At the PBE+D3(BJ) level, a sheet of W2MoS4Se2 (Cm) (2 layers) shows a theoretical minimum direct band gap of 1.361 eV. According to r²SCAN, the point defect In_Al (12-fold site) in Al₂Ti₃Y₃C₂ (Cmm2) (on 1 of 6 sublattice sites) has a density of electronic states g(E) within roughly 0.4 eV on either side of the Fermi level of 0.641 states/eV per atom.